{"formula": "CdAuCuGeTe4", "sg": "I-4", "case": "at the lattice parameters of CuAuCdSiTe4", "xc": "PBEsol", "lowest optical phonon at the zone centre (negative if imaginary) [cm⁻¹]": 23.47}